{"formula": "Zn3Cd5Te8", "sg": "#1", "xc": "hybrid DFT (HSE06)", "remark": "doubtful: it includes the strain energy of another functional's geometry", "mixing enthalpy with respect to I4/m ZnTe and I4/m CdTe [meV/atom]": 9.785}